First-principles data

r2SCAN+rVV10 run on Rb4AuI2Cl (P2/m) finished: energy separation between the two highest valence bands = 0.19 eV
DFT (r2SCAN) run on monoclinic Cu₃KS₂ (No. 12) finished: energy separation between the two highest valence bands = 0.04 eV
r2SCAN+rVV10 run on orthorhombic Ba₃S₂Se₅Th (No. 44) finished: energy separation between the two highest valence bands = 0.23 eV
DFT (r2SCAN) run on rhombohedral BaO₃Zr (No. 148) finished: energy separation between the two highest valence bands = 0.05 eV
r2SCAN+rVV10 run on rhombohedral CdSe (No. 160) finished: energy separation between the two highest valence bands = 0.00 eV
r2SCAN+rVV10 run on monoclinic GeKLuSe₃ (No. 11) finished: energy separation between the two highest valence bands = 0.48 eV
DFT (r2SCAN) run on monoclinic ErNaO₂ (No. 15) finished: energy separation between the two highest valence bands = 0.00 eV
DFT (r2SCAN) run on YAc(AsO4)2 (I-4) finished: energy separation between the two highest valence bands = 0.00 eV
DFT (r2SCAN) run on triclinic AgMgO₄P (No. 2) finished: energy separation between the two highest valence bands = 0.15 eV
DFT (r2SCAN) run on monoclinic KMoO₅Sb (No. 14) finished: energy separation between the two highest valence bands = 0.00 eV
r2SCAN+rVV10 run on monoclinic AcAs₂Bi (No. 6) finished: energy separation between the two highest valence bands = 0.80 eV
DFT (r2SCAN) run on monoclinic Ce₂K₃NaO₆ (No. 12) finished: energy separation between the two highest valence bands = 0.00 eV
r2SCAN+rVV10 run on monoclinic C₁₀H₂₄N₂O₄ (No. 12) finished: energy separation between the two highest valence bands = 0.04 eV
r2SCAN+rVV10 run on trigonal Ag₅Br₆Li (No. 156) finished: energy separation between the two highest valence bands = 0.00 eV
r2SCAN+rVV10 run on C14H15NO4 (C2/c) finished: energy separation between the two highest valence bands = 0.00 eV
r2SCAN+rVV10 run on rhombohedral Bi₂Cs₂K₂Zn (No. 166) finished: energy separation between the two highest valence bands = 0.17 eV
DFT (r2SCAN) run on monoclinic F₄KSc (No. 12) finished: energy separation between the two highest valence bands = 0.00 eV
r2SCAN+rVV10 run on rhombohedral K₄La₃S₈Y (No. 166) finished: energy separation between the two highest valence bands = 0.00 eV
r2SCAN+rVV10 run on triclinic C₁₆H₁₀F₂O₃ (No. 2) finished: energy separation between the two highest valence bands = 0.25 eV
DFT (r2SCAN) run on monoclinic HPSr (No. 11) finished: energy separation between the two highest valence bands = 0.00 eV
DFT (r2SCAN) run on LaV2O6(IO3) (Pbcm) finished: energy separation between the two highest valence bands = 0.00 eV
DFT (r2SCAN) run on orthorhombic O₇Ti₂Y₂ (No. 36) finished: energy separation between the two highest valence bands = 0.00 eV
DFT (r2SCAN) run on orthorhombic O₂Te (No. 43) finished: energy separation between the two highest valence bands = 0.00 eV
DFT (r2SCAN) run on monoclinic Na₂Se₃Ti (No. 12) finished: energy separation between the two highest valence bands = 0.04 eV